crystal & space group & method & result \\
\hline
Y4PtGa12 & Im-3m, #229 & DFT (r2SCAN) & ħω_max 27 meV \\
NiAs-type CuSn & - & PBEsol + spin-orbit coupling & superconducting transition temperature for μ* = 0.10 0.11 K; superconducting transition temperature for μ* = 0.16 0.00 K \\